## Ti4GeC2 (space group Cmcm)
r²SCAN results
shear modulus μ: 118 GPa
tensile modulus: 292 GPa
Poisson's coefficient ν: 0.24
density ρ: 5.30 g/cm3
bulk modulus: 186 GPa
universal elastic anisotropy (A_U): 0.35

## Y2As (space group Pnma)
r2SCAN+rVV10 results
shear modulus μ: 40.9 GPa
tensile modulus: 101 GPa
Poisson's coefficient ν: 0.24
density ρ: 5.41 g/cm3
bulk modulus: 63.7 GPa
universal elastic anisotropy (A_U): 0.47

## CoNi3Pt (space group P21/m)
r²SCAN results
shear modulus μ: 62.0 GPa
tensile modulus: 170 GPa
Poisson's coefficient ν: 0.37
density ρ: 12.2 g/cm3
bulk modulus: 220 GPa
universal elastic anisotropy (A_U): 0.78

## Gd2Cu(SO4)2(TeO3)2 (space group P-1)
r²SCAN results
shear modulus μ: 33.5 GPa
tensile modulus: 84.0 GPa
Poisson's coefficient ν: 0.25
density ρ: 5.34 g/cm3
bulk modulus: 54.8 GPa
universal elastic anisotropy (A_U): 0.77

## Nd2Mn3Sb4S12 (space group P-1)
r²SCAN results
shear modulus μ: 25.3 GPa
tensile modulus: 63.4 GPa
Poisson's coefficient ν: 0.25
density ρ: 4.68 g/cm3
bulk modulus: 40.7 GPa
universal elastic anisotropy (A_U): 0.40

## SrLu2S4 (space group Pnma)
r²SCAN results
shear modulus μ: 39.4 GPa
tensile modulus: 99.4 GPa
Poisson's coefficient ν: 0.26
density ρ: 5.72 g/cm3
bulk modulus: 69.3 GPa
universal elastic anisotropy (A_U): 0.14
experiment: density 5.84 g/cm³ (CaFe2O4 type, X-ray density)

## Y5Te5S2 (space group C2/m)
r2SCAN+rVV10 results
shear modulus μ: 30.1 GPa
tensile modulus: 77.9 GPa
Poisson's coefficient ν: 0.29
density ρ: 5.50 g/cm3
bulk modulus: 63.2 GPa
universal elastic anisotropy (A_U): 0.53

## LaRhPt (space group Imma)
r²SCAN results
shear modulus μ: 52.0 GPa
tensile modulus: 140 GPa
Poisson's coefficient ν: 0.35
density ρ: 12.6 g/cm3
bulk modulus: 153 GPa
universal elastic anisotropy (A_U): 0.32

## LaAg2Al10 (space group Fmmm)
r²SCAN results
shear modulus μ: 39.2 GPa
tensile modulus: 102 GPa
Poisson's coefficient ν: 0.30
density ρ: 4.45 g/cm3
bulk modulus: 85.5 GPa
universal elastic anisotropy (A_U): 0.26

## BaIrSnGe2 (space group I4mm)
r²SCAN results
shear modulus μ: 43.7 GPa
tensile modulus: 112 GPa
Poisson's coefficient ν: 0.29
density ρ: 8.56 g/cm3
bulk modulus: 87.1 GPa
universal elastic anisotropy (A_U): 0.03

## MnV5O12 (space group C2)
r2SCAN+U results
shear modulus μ: 33.3 GPa
tensile modulus: 85.2 GPa
Poisson's coefficient ν: 0.28
density ρ: 3.38 g/cm3
bulk modulus: 63.9 GPa
universal elastic anisotropy (A_U): 0.41

## Ca2Ir2ZnAl3 (space group Cm)
r²SCAN results
shear modulus μ: 34.6 GPa
tensile modulus: 86.8 GPa
Poisson's coefficient ν: 0.25
density ρ: 6.37 g/cm3
bulk modulus: 56.5 GPa
universal elastic anisotropy (A_U): 0.88

## Sr2Mg6Si3 (space group P-62m)
r²SCAN results
shear modulus μ: 31.6 GPa
tensile modulus: 76.8 GPa
Poisson's coefficient ν: 0.22
density ρ: 2.50 g/cm3
bulk modulus: 45.3 GPa
universal elastic anisotropy (A_U): 0.10

## Zr4RuRh3 (space group P4/mmm)
r²SCAN results
shear modulus μ: 34.8 GPa
tensile modulus: 98.0 GPa
Poisson's coefficient ν: 0.41
density ρ: 9.16 g/cm3
bulk modulus: 179 GPa
universal elastic anisotropy (A_U): 1.3

## Mg4Rh2In5 (space group P2/m)
r²SCAN results
shear modulus μ: 20.2 GPa
tensile modulus: 54.3 GPa
Poisson's coefficient ν: 0.34
density ρ: 6.40 g/cm3
bulk modulus: 57.8 GPa
universal elastic anisotropy (A_U): 1.0

## ThCr2Si2-type SrCo2P2
r²SCAN results
shear modulus μ: 52.2 GPa
tensile modulus: 131 GPa
Poisson's coefficient ν: 0.26
density ρ: 5.39 g/cm3
bulk modulus: 89.4 GPa
universal elastic anisotropy (A_U): 0.86